NbRhPtPd (I-4m2); r2SCAN meta-GGA; ρλ perpendicular to the c-axis 11.85 10⁻¹⁶ Ω m²; c-axis resistivity–mean free path product 9.297 10⁻¹⁶ Ω m²
PtAg3 (P4/mmm, tetragonal); DFT (PBEsol); ρλ perpendicular to the c-axis 7.950 10⁻¹⁶ Ω m²; c-axis resistivity–mean free path product 12.65 10⁻¹⁶ Ω m²
Pt2Au (P-3m1, trigonal); DFT (PBEsol); ρλ perpendicular to the c-axis 4.950 10⁻¹⁶ Ω m²; c-axis resistivity–mean free path product 7.946 10⁻¹⁶ Ω m²
Ni3Si (I4/mmm, tetragonal); r2SCAN meta-GGA; ρλ perpendicular to the c-axis 12.48 10⁻¹⁶ Ω m²; c-axis resistivity–mean free path product 5.215 10⁻¹⁶ Ω m²
TaZrC2 (R3m, rhombohedral), on the lattice of TaNbC2; r2SCAN meta-GGA; ρλ perpendicular to the c-axis 10.24 10⁻¹⁶ Ω m²; c-axis resistivity–mean free path product 18.13 10⁻¹⁶ Ω m²
BaRhSi3 (I4mm, tetragonal); DFT (PBEsol); ρλ perpendicular to the c-axis 19.25 10⁻¹⁶ Ω m²; c-axis resistivity–mean free path product 16.13 10⁻¹⁶ Ω m²; Poisson's ratio (Voigt–Reuss–Hill average) 0.274; polycrystalline longitudinal sound velocity 5.511 km/s; S-wave velocity of the polycrystalline material 3.073 km/s; elastic Debye temperature θ_D 383.1 K
LaPdGaSn (R3m, rhombohedral), on the lattice of LaPdGaAl; DFT (PBEsol); ρλ perpendicular to the c-axis 12.74 10⁻¹⁶ Ω m²; c-axis resistivity–mean free path product 21.02 10⁻¹⁶ Ω m²
Rh3Al2In (P4/mmm, tetragonal); DFT (PBEsol); ρλ perpendicular to the c-axis 17.88 10⁻¹⁶ Ω m²; c-axis resistivity–mean free path product 11.67 10⁻¹⁶ Ω m²; Poisson's ratio (Voigt–Reuss–Hill average) 0.294; polycrystalline longitudinal sound velocity 5.854 km/s; S-wave velocity of the polycrystalline material 3.161 km/s; elastic Debye temperature θ_D 433.9 K